DFT results

gas-phase reaction VBr → V + Br; a collision-limit estimate on PBE0-D3(BJ) (remark: not checked against measurements; a ground state's spin is unsure); maximum possible log10 k∞ at 200 °C, k∞ in s⁻¹: -29.3; maximum possible log10 k∞ at 300 °C, k∞ in s⁻¹: -21.7; maximum possible log10 k∞ at 400 °C, k∞ in s⁻¹: -16.3
gas-phase reaction SrBr2 → SrBr + Br; a collision-limit estimate on ωB97M(2)//PBE0-D3(BJ) (remark: not checked against measurements); maximum possible log10 k∞ at 200 °C, k∞ in s⁻¹: -29.5; maximum possible log10 k∞ at 300 °C, k∞ in s⁻¹: -21.7; maximum possible log10 k∞ at 400 °C, k∞ in s⁻¹: -16.1
gas-phase reaction WOF4(NMe3) → WOF4 + NMe3; a collision-limit estimate on ωB97M-V//PBE0-D3(BJ) (remark: not checked against measurements); maximum possible log10 k∞ at 200 °C, k∞ in s⁻¹: 5.8; maximum possible log10 k∞ at 300 °C, k∞ in s⁻¹: 7.9; maximum possible log10 k∞ at 400 °C, k∞ in s⁻¹: 9.4
gas-phase reaction WCl3(OiPr)3 → WCl3(OiPr)2 + OiPr; a collision-limit estimate on ωB97M-V//PBE0-D3(BJ) (remark: not checked against measurements); maximum possible log10 k∞ at 200 °C, k∞ in s⁻¹: -10.4; maximum possible log10 k∞ at 300 °C, k∞ in s⁻¹: -4.9; maximum possible log10 k∞ at 400 °C, k∞ in s⁻¹: -1.1
gas-phase reaction Ir(iPr-amd)(CO)2 → Ir(CO)2 + iPr-amd, iPr-amd: N,N'-diisopropylacetamidinato; a collision-limit estimate on CCSD(T)//PBE0-D3(BJ) (remark: not checked against measurements; spin-orbit coupling is treated only roughly); maximum possible log10 k∞ at 200 °C, k∞ in s⁻¹: -29.1; maximum possible log10 k∞ at 300 °C, k∞ in s⁻¹: -20.6; maximum possible log10 k∞ at 400 °C, k∞ in s⁻¹: -14.6
the gas-phase reaction SiCl2(OiPr)2 → SiCl2(OiPr) + OiPr; a collision-limit estimate on CCSD(T)//PBE0-D3(BJ) (remark: not checked against measurements); maximum possible log10 k∞ at 200 °C, k∞ in s⁻¹: -36.1; maximum possible log10 k∞ at 300 °C, k∞ in s⁻¹: -26.1; maximum possible log10 k∞ at 400 °C, k∞ in s⁻¹: -19.0
gas-phase reaction Sn(NMe2)(OH)3 → Sn(OH)3 + NMe2; a collision-limit estimate on r2SCAN-D4//PBE0-D3(BJ) (remark: not checked against measurements); maximum possible log10 k∞ at 200 °C, k∞ in s⁻¹: -3.9; maximum possible log10 k∞ at 300 °C, k∞ in s⁻¹: 0.2; maximum possible log10 k∞ at 400 °C, k∞ in s⁻¹: 3.0
gas-phase reaction PH2Cl → PH2 + Cl; a collision-limit estimate on ωB97M-V//PBE0-D3(BJ) (remark: not checked against measurements); maximum possible log10 k∞ at 200 °C, k∞ in s⁻¹: -20.4; maximum possible log10 k∞ at 300 °C, k∞ in s⁻¹: -14.0; maximum possible log10 k∞ at 400 °C, k∞ in s⁻¹: -9.5